Formula	System	Theory	Remark	Shortest distance from the molecule's Mo to an inhibitor's H [Å]	Height of the precursor's Mo above the undisturbed layer's top heavy atom [Å]	Net Bader charge of the adsorbed molecule [e]
bare Mo(110) slab	MoCl5 adsorbed on a full inhibitor layer of 1-hexyne (bound by BuCCH → C6H9* + ½ H2; 5.9 per nm²), 1.54 nm² supercell	r2SCAN+rVV10	the adsorbed precursor is ionized, so this holds only at about one per cell	3.18	2.8	-0.51